DFT results

additional F atom in a-Ti47N33O20, mean over cells, at the highest saddle of the easiest endless path
functional: r2SCAN
remark: a learned potential made the glass
closest host-atom distance from F: 1.96 Å
CN(F): 3.7